DFT results

Within DFT-PBEsol, the (100) surface of Au3In (Pmmn) (9.4 Å film) is found to have a density of states within about 0.2 eV of the Fermi level of 0.371 states/eV per atom.

Within DFT (LDA), a hafnium substitutional on scandium in Ru3ScC (No. 221) (Hf doping level: 25%) is found to have a density of states within about 0.4 eV of the Fermi level of 0.537 states/eV per atom.

A zirconium substitutional on niobium (site 3 of 3) in ordered Ta0.25Nb0.75P (No. 25) (biaxial ε∥ = -1.2% on (010) ≡ {100}_tet, doping level 1/12) was studied in SevenNet-0 (machine-learned potential), where its substitution energy equals -0.39 eV.

The neutral antimony vacancy in Ti2Pb4Sb2O13 (No. 44) (relative to the pure elements, supercell of 42 atoms) was studied in SevenNet-0 (machine-learned potential), where its defect formation energy equals 8.95 eV.

Within DFT-PBEsol, Li substituting for Zn (site 2 of 2) in Zn3P2S8 (P-4n2) (1 in 6) is found to have a lattice constant a of 7.759 Å, a lattice constant c of 9.034 Å, a mean distance from the doped site to its 4 nearest neighbours of 2.351 Å and a change in volume per atom of 0.697 %.

Within PW91, an indium substitutional on cadmium in ordered CdSe0.75S0.25 (No. 215) (on 1 of 16 sublattice sites) is found to have a theoretical widest gap near the Fermi level of 0.643 eV and a theoretical gap between filled and empty levels of 0.000 eV.

The (0001) face of In3Cd (No. 194) (slab thickness = 13.5 Å) was studied in DFT-PBEsol (remark: doubtful), where its density of states at the Fermi level equals 0.421 states/eV per atom.

Within DFT-PBE, PdPtSi2 (No. 26) is found to have a density of states within about 0.2 eV of the Fermi level of 0.254 states/eV per atom, a shear modulus (Hill average) of 67.67 GPa and a Young's modulus (Hill average) of 178.2 GPa.

Within DFT-PBEsol, the (11-20) surface of InGaPSb (R3m) (4.2 Å film) is found to have a surface energy of 0.32 J/m².

A neutral P vacancy in a sheet of MnPS3 (30-atom cell) was studied in DFT-PBE (remark: not the ground state), where its height between the outermost atoms equals 3.535 Å, its mean outward shift of the defect site's first shell of neighbours equals -0.365 Å and its largest shift of a host atom equals 1.068 Å.

A carbon substitutional on nitrogen in HfMg4N4 (No. 215) (on 1 of 16 sublattice sites) was studied in DFT-PBEsol, where its substitution energy equals 4.27 eV.

Within PET-OMAD-S (machine-learned potential), Ta3W2VC6 (No. 174) (remark: doubtful: the cell and its end members may not have kept one structure) is found to have an energy of mixing from VTaC2 and WTaC2 in the P-6 structure of -5.930 meV/atom.

ordered Ge0.5Si0.5O2 (No. 109) was studied in RPBE, where its volume equals 9.2 Å³ per atom.

The (1 0 0) face of Mo2Ta2CN (No. 119) (slab thickness = 6.5 Å) was studied in DFT-PBEsol, where its surface energy equals 2.36 J/m².

Within DFT-PBEsol, the (0 0 1) face of Ni2BaAs2 (No. 12) (slab thickness = 3.9 Å) is found to have a density of states within about 0.2 eV of the Fermi level of 0.477 states/eV per atom.

The (1 0 0) face of SnMg2SiN4 (No. 82) (slab thickness = 9.4 Å) was studied in PBE+D3, where its ionization potential equals 4.92 eV.

The neutral tellurium vacancy (site 4 of 5) in Ge2BiSbTe5 (No. 8) (supercell size: 36 atoms) was studied in r²SCAN0 (remark: doubtful), where its theoretical widest gap near the Fermi level equals 0.983 eV and its theoretical gap between filled and empty levels equals 0.983 eV.

The neutral oxygen vacancy in MoIn2O6 (No. 162) (relative to the pure elements, supercell of 27 atoms) was studied in DFT-PBEsol, where its defect formation energy equals 3.01 eV.

Within MACE-MPA-0 (machine-learned potential), Co3Ti3GeSi2 (No. 189) is found to have an energy of formation of -0.73 eV per atom.

Within DFT-PBEsol, an aluminum substitutional on silicon (site 1 of 4) in GeSi2N4 (No. 6) (on 1 of 12 sublattice sites) is found to have a substitution energy of 1.34 eV.

Within HSE06@PBE, the (010) surface of GaAlS3 (Cm) (7.2 Å film) is found to have a theoretical smallest direct gap of 2.462 eV.

Within PBE+D3(BJ), the neutral molybdenum vacancy (site 2 of 2) in Ta2Mo2S7Se (No. 156) (supercell size: 36 atoms) is found to have a mean outward shift of the defect site's first shell of neighbours of 0.028 Å and a largest shift of a host atom of 0.316 Å.

Within DFT (LDA), Cl substituting for Se in 2H-WSSe (P63mc) (1 in 8) (remark: doubtful: it includes the strain energy of another functional's geometry) is found to have a substitution energy of 0.72 eV.

Within DFT-PBEsol, the (1 1 0) face of face-centered cubic Rh (slab thickness = 6.7 Å) is found to have a density of states within about 0.2 eV of the Fermi level of 1.822 states/eV per atom.